Calculations on RhAg6 (I4/mmm) with PBEsol yield a mass per unit volume of 11.02 g/cc, an average nearest-neighbour interatomic distance of 2.800 Å, a lattice constant a of 2.808 Å, a lattice constant c of 28.67 Å and a Rh-site bond length averaged over the 12 nearest neighbours of 2.796 Å.
With rev-vdW-DF2, we obtain for Ti2N2BrI (Pmm2) a mass per unit volume of 4.672 g/cc, an average nearest-neighbour interatomic distance of 2.245 Å, a lattice constant a of 3.434 Å, a b of 3.952 Å, a lattice constant c of 8.659 Å and a Ti-site bond length averaged over the 4 nearest neighbours of 2.012 Å.
With HSE06+D3, we obtain for C2H5NO2 (P1) (P = 4 GPa) a mass per unit volume of 1.836 g/cc, an average nearest-neighbour interatomic distance of 1.116 Å and a smallest separation between any hydrogen atom and another atom of 1.025 Å.
Calculations on Ni2Cu (P2/m) with PBEsol yield a mass per unit volume of 9.397 g/cc, an average nearest-neighbour interatomic distance of 2.446 Å, a lattice constant a of 4.288 Å, a b of 2.465 Å, a lattice constant c of 6.050 Å and a conventional unit cell angle β of 90.23 degrees.
With r2SCAN+D3(BJ), we obtain for C3Se8 (P-1) a mass per unit volume of 4.255 g/cc, an average nearest-neighbour interatomic distance of 1.905 Å, a lattice constant a of 4.490 Å, a b of 9.670 Å, a lattice constant c of 12.39 Å and a Se-site bond distance averaged over the first neighbor shell of 2.101 Å.
Calculations on MnFeIr2Co2In2 (P-4m2) with r2SCAN yield a mass per unit volume of 11.99 g/cc, an average nearest-neighbour interatomic distance of 2.655 Å, a lattice constant a of 4.353 Å, a lattice constant c of 6.158 Å and an In-site bond length averaged over the 8 nearest neighbours of 2.666 Å.
With HSE06, we obtain for SrMn2Te3 (P-3m1) (remark: not the ground state) a mass per unit volume of 5.515 g/cc, an average nearest-neighbour interatomic distance of 3.021 Å, a lattice constant a of 4.342 Å, a lattice constant c of 10.70 Å and a Mn-site bond length averaged over the 6 nearest neighbours of 2.983 Å.
Calculations on Nb4Pt2In5 (P2/m) with r2SCAN yield a mass per unit volume of 10.55 g/cc, an average nearest-neighbour interatomic distance of 2.810 Å, a lattice constant a of 7.471 Å, a b of 2.943 Å, a lattice constant c of 9.573 Å and a conventional unit cell angle β of 93.38 degrees.